{"compound": "Pb3Bi2Se2S4", "space_group": "R-3m", "method": "r2SCAN+rVV10", "hole mass (in the ab plane) [m_e]": 0.25, "hole mass (along c) [m_e]": 0.41}
{"compound": "LaGdO2Te", "space_group": "I4mm", "method": "DFT (r2SCAN)", "hole mass (in the ab plane) [m_e]": 0.43, "hole mass (along c) [m_e]": 3.3}
{"compound": "LiMoO2", "space_group": "C2/m", "method": "r2SCAN+U", "hole mass (at 5° from a) [m_e]": 2.9, "hole mass (along b) [m_e]": 6.3, "hole mass (at 5° from the normal to the ab plane) [m_e]": 15}
{"compound": "Cs3Sc2PuTe6", "space_group": "C2/m", "method": "r2SCAN+rVV10", "hole mass (along b) [m_e]": 0.70, "hole mass (at 3° from a) [m_e]": 1.2, "hole mass (at 3° from the normal to the ab plane) [m_e]": 9.6}
{"compound": "Rb3PuO4(OH)2·H2O", "space_group": "P21/c", "method": "DFT (r2SCAN)", "hole mass (at 2° from a) [m_e]": 29}
{"compound": "SrNiF5", "space_group": "P212121", "method": "r2SCAN+U", "hole mass (along c) [m_e]": 3.3, "hole mass (along b) [m_e]": 3.8, "hole mass (along a) [m_e]": 4.8}
{"compound": "Ba3GaBi3", "space_group": "Cmce", "method": "r2SCAN+rVV10", "hole mass (along c) [m_e]": 0.23, "hole mass (along b) [m_e]": 0.54, "hole mass (along a) [m_e]": 0.95}
{"compound": "NaLiHgTe2", "space_group": "C2/m", "method": "r2SCAN+rVV10", "hole mass (at 12° from a) [m_e]": 0.18, "hole mass (at 12° from the normal to the ab plane) [m_e]": 1.3, "hole mass (along b) [m_e]": 2.5}